KAgSnF6 (P312)
functional: SevenNet-0+D3(BJ) (machine-learned potential)
formation energy: -2.29 eV/atom

cubic ZnGa3N4 (P-43m, No. 215)
functional: MS2
remark: doubtful: it includes the strain energy of another functional's geometry
formation energy: -0.11 eV/atom

orthorhombic MgCd3SeTe3 (Amm2, No. 38)
functional: MACE-MPA-0 (machine-learned potential)
formation energy: -0.62 eV/atom

InGaAlN3 (P3m1)
functional: PBEsol
formation energy: -0.59 eV/atom

CaY2SbN (P4/mmm)
functional: r2SCAN+SOC
formation energy: -1.20 eV/atom

Lu2Si2O7 (C2/m)
functional: LDA
formation energy: -3.51 eV/atom

monoclinic Ag2Al2SO3 (Pc, No. 7)
functional: PBEsol
formation energy: -1.61 eV/atom

cubic Ti4Ir3PtGe4 (P-43m, No. 215)
functional: PET-OMAD-S (machine-learned potential)
formation energy: -0.73 eV/atom